DFT results

PbZr3O2 in P63/mmc was studied in r2SCAN meta-GGA, where its volume equals 15.9 Å³ per atom.
The (110) surface of MgZnS2 in Pna21 was studied in r2SCAN meta-GGA, where its ionization potential equals 6.74 eV.
Ba4Fe6O16Se in I-43m, no. 217 was studied in r2SCAN+rVV10, where its energy of formation equals -2.09 eV per atom.
AlCo2Nb (11-22) in P6_3/mmc, no. 194 was studied in r2SCAN meta-GGA, where its surface energy equals 2.74 J/m².